Simulation summary

compound  space group  system  theory  remark  result
ordered PbS0.25Se0.5Te0.25  #99  -  PET-MAD-S 1.6 (machine-learned potential)  -  formation energy -0.6 eV per atom
SnSi5C6  P-4m2  -  HSE06 hybrid DFT  -  calculated E_g (direct) 2.009 eV
Mg4PdGa  #97  -  DFT (PBEsol)  -  lowest zone-center optical phonon frequency (negative if imaginary) 117.0 cm⁻¹
LuBiO3  R-3  at 6 GPa  PBE0  -  calculated band-gap energy 4.3 eV
ordered Hf0.25Ti0.25Zr1.5Pd  #107  -  HSE06 hybrid DFT  -  average DOS within approximately ±0.4 eV of the Fermi level 0.552 states/eV per atom; alloy formation enthalpy from the P4mm parent compounds HfZr3Pd2 and TiZr3Pd2 3.653 meV atom⁻¹
Ca2Pt2Cd  C2/m  -  DFT (PBEsol)  -  volume 22 Å³/atom
BaSc2S2Se2  #66  -  r2SCAN meta-GGA  -  volume 30 Å³/atom
MgSb4O8  #2  keeping the MgBi4O8 lattice  HSE06 hybrid DFT  without LO-TO splitting  highest optical phonon frequency at Γ 644 cm⁻¹